TaMnIrAl(110) slab (F-43m), 4.3 Å slab; DFT (LDA) (remark: doubtful); density of states within about 0.2 eV of the Fermi energy: 1.121 states/eV per atom
In(10-10) slab (P63/mmc), 14.5 Å slab; SCAN; density of states within about 0.2 eV of the Fermi energy: 0.452 states/eV per atom
CoAuTl2Al2(11-20) slab (R-3m), 6.3 Å slab; DFT (r2SCAN); density of states within about 0.2 eV of the Fermi energy: 0.655 states/eV per atom
ZrMoP(10-10) slab (P-62m), 17.9 Å slab; DFT-PBE; density of states within about 0.2 eV of the Fermi energy: 0.503 states/eV per atom
Mo2AsP(100) slab (Pmn21), 8.3 Å slab; DFT (LDA); density of states within about 0.2 eV of the Fermi energy: 0.778 states/eV per atom
tetragonal WSi2(001) slab (I4/mmm), 11.8 Å slab; DFT-PBE; density of states within about 0.2 eV of the Fermi energy: 0.521 states/eV per atom
Ba2SrSi6(010) slab (C2/m), 6.0 Å slab; DFT-PBEsol; density of states within about 0.2 eV of the Fermi energy: 0.559 states/eV per atom
TiS2 (P-3m1), isolated sheet, 1 layer thick; optB86b-vdW (remark: doubtful: the average over energy may be far from the value at the Fermi level itself, and can even change the other way); density of states within about 0.2 eV of the Fermi energy: 0.157 states/eV per atom
Li3Cd (Fm-3m); DFT-PBEsol; density of states within about 0.2 eV of the Fermi energy: 0.444 states/eV per atom; mean carrier speed at the Fermi energy: 7.839 10⁵ m/s
pyrite-type NiS2(001) slab, 8.3 Å slab; DFT-PBE; density of states within about 0.2 eV of the Fermi energy: 0.673 states/eV per atom
Fe2PtPd (I4/mmm), (100) surface, 7.6 Å film; r²SCAN+rVV10; density of states within about 0.2 eV of the Fermi energy: 0.759 states/eV per atom; near-EF spin polarization: -66.74 %; maximum spin magnetic moment on a single atom: 3.333 Bohr magnetons
W2GeSi3(010) slab (Cmmm), 7.9 Å slab; DFT-PBE; density of states within about 0.2 eV of the Fermi energy: 0.555 states/eV per atom
D019 Fe3Ga(0001) slab (P63/mmc), 4.1 Å slab; PW91; density of states within about 0.2 eV of the Fermi energy: 1.087 states/eV per atom; near-EF spin polarization: -71.78 %; maximum spin magnetic moment on a single atom: 2.530 Bohr magnetons
IrPtSi2(001) slab (P21/m), 18.1 Å slab; r²SCAN+SOC; density of states within about 0.2 eV of the Fermi energy: 0.211 states/eV per atom
Al2PAs (R-3m), (11-20) surface, 9.1 Å film; DFT-PBE; density of states within about 0.2 eV of the Fermi energy: 0.350 states/eV per atom
Cu2Al3(010) slab (C2/m), 4.4 Å slab; PBE+D3(BJ); density of states within about 0.2 eV of the Fermi energy: 0.410 states/eV per atom